Crystal	Space group	System	Method	Remark	Result
molybdenum disilicide	I4/mmm	Ta-on-Si substitution (Ta_{Si})	RPBE	not checked against measurements	formation energy relative to that of Ta's most stable site (extreme Mo-rich limit, where a native defect costs no energy) 0.00 eV; formation energy relative to that of Ta's most stable site (extreme Si-rich limit, where a native defect costs no energy) 6.52 eV; formation energy relative to that of Ta's most stable site (chemical potentials midway between their two extremes) 2.50 eV
Mo2N	I41/amd	randomly placed H atoms on N sites, 3.1 per 100 lattice sites, or 9% of the N sites	DFT-PBEsol	the perfect host distorts too; even the perfect host changes shape in PBEsol, so it may not keep this structure	root-mean-square displacement of the atoms from their lattice sites 0.07 Å; largest principal strain against the perfect crystal at equal volume (in any cell, uncertain by up to 2 points) 1.7 %
IGZO	P2/m	Ga-on-Zn antisite defect neighboring a Zn-on-Ga antisite defect (Ga_{Zn}–Zn_{Ga}), cation-ordered structure, lowest-energy configuration for each charge state	HSEsol	not checked against measurements	lowest principal value of the elastic dipole (positive if it expands the crystal) (charge 0) -1.3 eV; middle principal value of the elastic dipole (positive if it expands the crystal) (charge 0) 0.8 eV; highest principal value of the elastic dipole (positive if it expands the crystal) (charge 0) 1.6 eV
amorphous Al2O3 surface with an OH density of 7.2 nm⁻²	-	reaction [C3H4F3S]* + MoO2Cl2 → Cl* + [C3H4F3S]MoO2Cl at a full inhibitor layer of CF3C2H4SH (bound by CF3C2H4SH + OH* → C3H4SF3* + H2O; 2.7 per nm²), surface cell area 1.11 nm², p = 10 Pa	transition-state theory on optB88-vdW//r2SCAN+rVV10	not checked against measurements; no saddle was found; one patch of a glass that a learned potential made; the products lie above the transition state; the slab has a lower form; with estimated vibrations	log10 of the reaction probability per collision (400 °C) 0.0
free-standing Hf0.5Zr0.5O2 slab (parent phase: polar orthorhombic Pca21, orientation: (101), cation layers: 8)	-	P along c, Hf and Zr ordered on alternate planes, F⁻ adsorption on the positive side and F-for-O substitution on the negative side, 2 of each per 37 Å²	r2SCAN on r2SCAN+rVV10 geometries	not checked against measurements; includes the effect of the field from its faces' net charge; it may have no barrier to the lower form; only metastable	excess energy per surface area (mean of both faces, relative to the crystal and free HF and H2O at 0 K) 0.717 J/m²; energy relative to the bulk monoclinic (P21/c) phase and free HF and H2O at 0 K 260.6 meV per cation; energy change from the bare film (per pair of charges put on the faces, taking up HF and giving off H2O, negative if favorable) -2.834 eV
monoclinic hafnium oxide	P2_1/c	Nb-on-Hf substitution (Nb_{Hf}), q = +1, defect density 1×10²⁰ cm⁻³, without phonon-carrier scattering, orientational average	r2SCAN + T-matrix and Boltzmann transport	this method missed its lab check on dopants that give free carriers; the defect's scattering is probably a little low; the host's anharmonic force constants fit less well than usual	lattice thermal conductivity at 300 K (with only the defect's force-constant change) 12.7 W/(m K)
the gas-phase reaction Pb(NEtMe)4 → Pb(NHMe)(NEtMe)3 + C2H4	-	-	transition-state theory on r2SCAN-D4//PBE0-D3(BJ)	not checked against measurements	log10 of the high-pressure rate constant in s⁻¹ (200 °C) -10.0; log10 of the high-pressure rate constant in s⁻¹ (300 °C) -5.9; log10 of the high-pressure rate constant in s⁻¹ (400 °C) -3.0
gaseous CH2ClI	-	name: chloroiodomethane	PBE0-D3(BJ)//ωB97X-D3(BJ)	not checked against measurements	adiabatic electron affinity (the anion is in loosely held pieces) 1.20 eV; anion vertical detachment energy (the anion is in loosely held pieces) 3.20 eV
rutile SnO2	P42/mnm	Nb on Sn's site, charge +1	HSE06 (partly with r2SCAN force constants) + T-matrix	not checked against measurements; the defect's scattering is probably a little low; a weak resonance can come from the cell's size; the change in the bonds probably reaches beyond the atoms calculated	resonant phonon-scattering frequency 2.6 THz
gaseous Ti(C6H6)2	-	p = 10 Pa, p(N2) = 100 Pa	unimolecular rate theory on ωB97M-V//PBE0-D3(BJ)	this method missed its lab check on main-group rates; the fastest channel needs a change of spin, so may be far slower; unsure, as CCSD(T) disagrees; a ground state's spin is unsure	log10 of an upper bound on the total one-step unimolecular decomposition rate in s⁻¹ (100 °C) -19.1; log10 of an upper bound on the total one-step unimolecular decomposition rate in s⁻¹ (200 °C) -10.7; log10 of an upper bound on the total one-step unimolecular decomposition rate in s⁻¹ (300 °C) -5.3; log10 of an upper bound on the total one-step unimolecular decomposition rate in s⁻¹ (400 °C) -1.5; temperature at which an upper bound on the total one-step unimolecular decomposition rate reaches 0.01 s⁻¹ 385 °C
[MoO2F(OH)(H2O)2]⁰(aq)	-	distorted octahedral, S = 0	B3LYP-D4/C-PCM with no outer waters	-	O-H bond length of the most positive H 0.972 Å; zero-point energy 185.5 kJ/mol; coordination number of Mo 6
α-cristobalite SiO2(101) with 4.9 single silanols per nm²	-	band of the umbrella of CH3 bonded to C (one mode per cell) at the reacting site after the step O-H* + Si(nPr)(OMe)3 → O-Si(nPr)(OMe)2* + MeOH, 1.6 nm² cell	rev-vdW-DF2	such values missed their lab check in r2SCAN+rVV10; the product may have lower forms	harmonic wavenumber 1361 cm-1
bare (-111) surface of the monoclinic polymorph of ZrO2	-	ordered monolayer of the thiol C6H6S (R-SH → RS* + H*, R = phenyl, H* on a surface anion), molecules packed at 4.51 per nm², 2 to a cell	rev-vdW-DF2	this kind of calculation missed its lab check; such tilts were far too large; protons moved, so the layer isn't quite the equation's product	mean tilt of the tails from the surface normal 44 degrees
WRh3	P6_3/mmc	grain-boundary-free, perfectly rough surfaces (p = 0), orientationally averaged	r2SCAN + a Boltzmann size-effect model	not checked against measurements; its bulk resistivity comes from a calculation that missed its lab check	thin-film resistivity at 295 K (5 nm thick) 33.6 μΩ cm; thin-film resistivity at 295 K (10 nm thick) 27.6 μΩ cm; thin-film resistivity at 295 K (20 nm thick) 24.5 μΩ cm; thin-film resistivity at 295 K (50 nm thick) 22.6 μΩ cm
fourth intermediate in the aqueous cleavage of the Si-N bond of Si(NH2)3-NH2 (a cluster model of silicon nitride) by H3PO4 with H3O⁺	-	3 further explicit waters, etchant at 1 mol/L, its parts already together, associative path; at this point: adduct	ωB97M-V/SMD//B3LYP-D4	-	Si-N Wiberg bond order (bond to the leaving group) 0.48; intrinsic atomic orbital charge on the central Si 1.73 e; intrinsic atomic orbital charge on the leaving N -0.76 e
Si4O5N2/Si(001) interface	-	Si dangling bond (backed by three Si, a centre of the Pb family) near the interface, 0.9 Å into the Si from interface 1, total charge 0, reaction: Si• + HF → Si-F + H	LC-ωPBE	one path at one site in one model; a route with other bond changes is lower; the released atom ends up bonded, not free; an end point may not be fully relaxed; more than one step, with one saddle converged; not checked against measurements	reverse barrier 1.66 eV